Computed values

Q: What does RPBE at r²SCAN's lattice give for Ge on Ga's site next to interstitial H in beta-Ga2O3 (C2/m) (charge 0, at a 4-fold site of Ga, C1 symmetry, local vibrational mode: the 3rd highest of 3, a bend or wag of H across its bonds to Ge and Ga)?
A: The harmonic wavenumber is 1067 cm-1.

Q: What does GGA-PBEsol give for the band of the N-C stretch of CH2 bonded to C and N (mixed with the N-C stretch of CH3 bonded to N; skeletal bend at Hf bonded to two N and two O; 2 modes per cell) at the reacting site after the step O-H* + O-Hf(NEtMe)3* → (O)2Hf(NEtMe)2* + HNEtMe (earlier: Hf(NEtMe)4 binds at O-H and loses NEtMe as HNEtMe) on amorphous SiO₂ with 4.1 OH/nm² (A_cell = 1.5 nm²) (remark: such values missed their lab check in r2SCAN+rVV10; one small patch, and a learned potential made the glass; the product may have lower forms)?
A: The harmonic wavenumber (intensity-weighted mean) is 1160 cm-1.

Task: estimate the HSE06 at r²SCAN's lattice result for the Ge–N complex (Ge_Si–N_Si) in diamond cubic silicon (#227) (charge -1, C3v symmetry, local vibrational mode: the only one, 2-fold degenerate).
Answer: harmonic wavenumber (64-site cell, one k-point) 704 cm-1

Task: estimate the GGA-PBEsol result for the band of the Hf-Cl stretch of Cl bonded to Hf (2 modes per cell) at the reacting site after the step O-H* + HfCl4 → O-HfCl3* + HCl on hydroxylated (001) surface of monoclinic HfO₂ with 7.6 bridging OH groups per nm² (A_cell = 1.1 nm²) (remark: such values missed their lab check in r2SCAN+rVV10; the product may have lower forms).
Answer: harmonic wavenumber (intensity-weighted mean) 329 cm-1

Q: What does ωB97X-D3(BJ) give for gaseous Nb(OH)⁺ (quartet, cation of: hydroxoniobium)?
A: The harmonic wavenumber (mode 1 of 4 in ascending order) is 354 cm-1, the harmonic wavenumber (mode 2 of 4 in ascending order) is 368 cm-1, the harmonic wavenumber (mode 3 of 4 in ascending order) is 837 cm-1 and the harmonic wavenumber (mode 4 of 4 in ascending order) is 3824 cm-1.

Q: What does rev-vdW-DF2 give for the band of the C-H stretch of CH bonded to three Si (2 modes per cell) at the reacting site before the step H* + H* → H2(g) (at two neighbouring atoms of a step's edge (C-H and C-H); with very narrow terraces) on H-covered (0001) surface of 4H-SiC with steps one bilayer high (A_cell = 2.6 nm²)?
A: The harmonic wavenumber (intensity-weighted mean) is 2925 cm-1.

Task: estimate the ωB97X-D3(BJ) result for gaseous TaBr2 (name: tantalum dibromide) (remark: a ground state's spin is unsure).
Answer: harmonic wavenumber (mode 1 of 4 in ascending order) 16 cm-1, harmonic wavenumber (mode 2 of 4 in ascending order) 17 cm-1, harmonic wavenumber (mode 3 of 4 in ascending order) 238 cm-1 and harmonic wavenumber (mode 4 of 4 in ascending order) 293 cm-1

Q: What does ωB97X-D3(BJ) give for gaseous MoO2H⁺ (triplet, rearranged, cation of: hydridodioxomolybdenum)?
A: The harmonic wavenumber (mode 1 of 6 in ascending order) is 173 cm-1, the harmonic wavenumber (mode 2 of 6 in ascending order) is 487 cm-1, the harmonic wavenumber (mode 3 of 6 in ascending order) is 544 cm-1, the harmonic wavenumber (mode 4 of 6 in ascending order) is 806 cm-1, the harmonic wavenumber (mode 5 of 6 in ascending order) is 1151 cm-1 and the harmonic wavenumber (mode 6 of 6 in ascending order) is 3847 cm-1.

Task: estimate the r²SCAN+rVV10 result for a gain peak (mostly the symmetric N-H stretch of weakly hydrogen-bonded NH2 bonded to Si) in the infrared difference spectrum (after less before, reacting groups only, field normal to the surface, 20 cm-1 line width) of the step N-H* + SiMe3(NMe2) → N-SiMe2(NMe2)* + CH4 on β-Si₃N₄(0001) with NH₂ and NH coverages of 6.0 and 6.0 nm⁻² (A_cell = 1.5 nm²) (remark: such values missed their lab check in r2SCAN+rVV10; the product may have lower forms).
Answer: harmonic wavenumber 3462 cm-1

Task: estimate the rev-vdW-DF2 result for the band of the torsion of CH3 bonded to C (mixed with the skeletal bend at N bonded to two C and Hf; 2 modes per cell) at the reacting site after the step O-H* + Hf(NEtMe)4 → O-Hf(NEtMe)3* + HNEtMe on Ge(100)-(2×1), with one OH and one H on each dimer, and every OH on the same side of the row (1.3 nm² cell) (remark: the product may have lower forms).
Answer: harmonic wavenumber (intensity-weighted mean) 307 cm-1

Q: What does rev-vdW-DF2 give for the band of the O-H stretch of OH bonded to two In (one mode per cell) at the reacting site before the step O-H* + HfCl4 → O-HfCl3* + HCl on hydroxylated bixbyite In₂O₃(111) surface with 3.4 bridging OH/nm² (A_cell = 1.8 nm²) (remark: such values missed their lab check in r2SCAN+rVV10)?
A: The harmonic wavenumber is 3669 cm-1.

Task: estimate the HSE06 at r²SCAN's lattice result for the Cu–F complex (Cu_Zn–F_O) in wurtzite zinc oxide (#186) (charge +1, Cs symmetry, local vibrational mode: the highest of 2, in a phonon gap) (remark: its lab check passed, but had no case like this).
Answer: harmonic wavenumber 288 cm-1

Q: What does r²SCAN+rVV10 give for a gain peak (mostly the antisymmetric deformation of CH3 bonded to Si; the lower in wavenumber of 2 such) in the infrared difference spectrum (after less before, reacting groups only, field normal to the surface, 20 cm-1 line width) of the step O-H* + SiMe3Cl → O-SiMe3* + HCl on hydroxylated α-Al₂O₃(0001) with a bridging OH density of 15.3 nm⁻² (A_cell = 1.4 nm²) (remark: such values missed their lab check in r2SCAN+rVV10; the product may have lower forms)?
A: The harmonic wavenumber is 1436 cm-1.

Task: estimate the ωB97X-D3(BJ) result for gaseous PH2 (name: phosphorus dihydride).
Answer: harmonic wavenumber (mode 1 of 3 in ascending order) 1141 cm-1, harmonic wavenumber (mode 2 of 3 in ascending order) 2431 cm-1 and harmonic wavenumber (mode 3 of 3 in ascending order) 2438 cm-1

Task: estimate the rev-vdW-DF2 result for the band of the rock of NH2 bonded to Al and N (mixed with the twist of NH2 bonded to Al and N; one mode per cell) at the reacting site after the step N2H4(g) → N2H3* + H* (at two bonded surface atoms (bare Al and bare N)) on clean AlN(10-10) (A_cell = 1.2 nm²) (remark: the product may have lower forms).
Answer: harmonic wavenumber 735 cm-1

Task: estimate the ωB97X-D3(BJ) result for gaseous PtOCl⁻ (triplet, anion of: chlorooxoplatinum).
Answer: harmonic wavenumber (mode 1 of 4 in ascending order) 141 cm-1, harmonic wavenumber (mode 2 of 4 in ascending order) 142 cm-1, harmonic wavenumber (mode 3 of 4 in ascending order) 331 cm-1 and harmonic wavenumber (mode 4 of 4 in ascending order) 855 cm-1